TaMoPt6 (P-6m2) by SevenNet-0 (machine-learned potential) → heat of formation -0.54 eV/atom
Ga4AlAsP4 (R3m) by PET-OMAD-S (machine-learned potential) (remark: without LO-TO splitting) → highest Γ-point phonon frequency 439 1/cm